First-principles data

formula, symmetry, method, E_f [eV atom⁻¹], experiment
Mn2FeGaAl2, Pmmm, r2SCAN meta-GGA, -0.3, -
tetragonal TiClF3, #88, r2SCAN meta-GGA, -3.2, -
MnNi3Al4, Cmmm, r2SCAN meta-GGA, -0.5, -
tetragonal SnTe3, #129, r2SCAN meta-GGA, -0.1, -
orthorhombic Cs2MgAgAs, #63, r2SCAN meta-GGA, -0.5, -
rhombohedral lead sesquioxide, #161, r2SCAN+rVV10, -1.1, Pb2O3 (P21/c): formation enthalpy -491.7 kJ/mol (298 K)
monoclinic HfB2O5, #15, r2SCAN meta-GGA, -3.0, -
rhombohedral Ta5Sn2C4, #166, r2SCAN meta-GGA, -0.5, -
monoclinic iron, #8, r2SCAN meta-GGA, 0.1, -
monoclinic Si16C15N, #6, r2SCANh, -0.3, -
rosiaite-type NiSb2O6, P-31m, r2SCAN+U, -1.5, -
cubic ScRu2Al, #225, r2SCAN meta-GGA, -0.6, -
triclinic Ag16AuB15O32, #1, r2SCANh, -1.5, -
BiCdO2Cl, P21/m, r2SCAN+rVV10, -1.4, -
cubic Na8Al6Si6O25, #195, r2SCAN meta-GGA, -2.8, -
orthorhombic Li2CdSiSe4, #33, r2SCAN meta-GGA, -1.0, -